* YZr7 [Fm-3m]: r2SCAN electrons per atom (filled shells, Y 4d) 2.3, band centre from the Fermi level (filled shells, Y 4d) -1.49 eV, electrons per atom (filled shells, Zr 4d) 3.1, band centre from the Fermi level (filled shells, Zr 4d) -1.31 eV
* Tl2PtAs2S6 [P-3]: r2SCAN+rVV10 band centre from the valence band top (filled shells, As 4s) -10.90 eV, electrons per atom (filled shells, As 4p) 2.8, electrons per atom (filled shells, S 3p) 4.4, band centre from the valence band top (filled shells, S 3p) -2.98 eV
* MnP2O7 [P-1]: r2SCAN+U electron density of states mass 9.3 m_e, effective density of conduction states at 300 K 7.1e+20 per cm³, distance to the next conduction band of its spin 0.00 eV, distance to the conduction bottom of the other spin 0.80 eV, hole mass 4.8 m_e, hole density of states mass 4.9 m_e
* Pd8ZnIn2 [C2/m]: r2SCAN calculated band gap 0.00 eV
* Sr3Ag3Zn2 [Cmcm]: r2SCAN permittivity at 633 nm (ε1) -11, permittivity at 633 nm (ε2) 13
* Y2ZnSnGe [Pmmn]: r2SCAN (remark: metallic, and in good metals electrons carry most of the heat) bulk over shear modulus 1.68, longitudinal sound speed 4.63 km/s, transverse sound speed 2.67 km/s, mean sound speed 2.96 km/s, Debye temperature 304 K, minimum lattice thermal conductivity 0.66 W/(m K)
* MgCoSi2O6 [C2/c]: r2SCAN+U nearest neighbours (Si–O) 1.59 Å, nearest neighbours (Mg–O) 2.03 Å, nearest neighbours (Co–O) 2.04 Å
* LaAu2Ge3 [I4/mmm]: r2SCAN electrons per atom (filled shells, La 5d) 2.2, band centre from the Fermi level (filled shells, La 5d) -2.79 eV, electrons per atom (filled shells, La 4f) 0.2, band centre from the Fermi level (filled shells, La 4f) -2.02 eV, electrons per atom (filled shells, Au 5d) 9.5, band centre from the Fermi level (filled shells, Au 5d) -5.53 eV
* Li3Co2H9 [P63/mmc]: r2SCAN + spin-orbit coupling valence spin splitting 0.00 meV, valence spin splitting coefficient α 0.00 eV Å, conduction spin splitting 0.00 meV, conduction spin splitting coefficient α 0.00 eV Å
* Ag2P2O7 [C2/c]: HSE06 sizes of the largest moments within atomic spheres (Ag) 0.55 μB
* RbK2Tb(PO4)2 [P-3m1]: r2SCAN (remark: 4f levels left out) energy above hull 7 meV/atom, density 3.95 g/cm³
* Sr2ZnO3 [C2/c]: r2SCAN mean Bader basin volume (Sr) 16.8 Å³, mean Bader basin volume (Zn) 10.6 Å³, mean Bader basin volume (O) 15.4 Å³
* ZnCrSnF6 [Cc]: r2SCAN+U shifted to the HSE06 gap onset of direct absorption at 1 per μm 4.09 eV, calculated onset above band gap 0.23 eV, onset of direct absorption at 10 per μm 5.93 eV, direct absorption at 589 nm 0.00 per μm, efficiency of an ideal solar cell 0.5 μm thick by direct absorption 0.0 %
* ScCo5 [F-43m]: r2SCAN interband ε2 (3 eV) 15, interband ε2 (5 eV) 8.0
* BaZnGaAl2 [I4mm]: r2SCAN nearest neighbours (Zn–Al) 2.65 Å, nearest neighbours (Zn–Ga) 2.69 Å, nearest neighbours (Ba–Ga) 3.38 Å
* ScHfIn2 [Cmmm]: r2SCAN electrons per atom (filled shells, In 5p) 2.4, band centre from the Fermi level (filled shells, In 5p) -2.94 eV
* Ba2BiS3 [Immm]: r2SCAN+rVV10 permittivity at 633 nm (ε1) 8.8, permittivity at 633 nm (ε2) 7.7
* Y2FePt9 [P4/mmm]: r2SCAN mean Bader charge (Y) 1.80 e, mean Bader charge (Fe) 1.06 e, mean Bader charge (Pt) -0.52 e
* Rb2Cl13 [P-1]: r2SCAN+rVV10 nearest neighbours (Cl–Cl) 2.07 Å, nearest neighbours (Rb–Cl) 3.27 Å
* Ba2Rh5Ge4 [Fmmm]: r2SCAN elastic constant (C44) 43.4 GPa, elastic constant (C55) 73.0 GPa, elastic constant (C66) 42.5 GPa
* MnTi(BO3)2 [R-3]: r2SCAN+U bulk modulus 155 GPa
* Sr6MgCu [Amm2]: r2SCAN nearest neighbours (Mg–Cu) 2.69 Å, nearest neighbours (Sr–Cu) 3.23 Å, nearest neighbours (Sr–Mg) 3.48 Å, nearest neighbours (Sr–Sr) 4.04 Å
* Zr3NbSe8 [R-3m]: r2SCAN+rVV10 magnetic moment 0.00 μB/atom
* Ag2NiRhF8 [P2/m]: r2SCAN+U mean Bader basin volume (Ag) 17.2 Å³, mean Bader basin volume (Ni) 9.3 Å³, mean Bader basin volume (Rh) 12.1 Å³, mean Bader basin volume (F) 13.8 Å³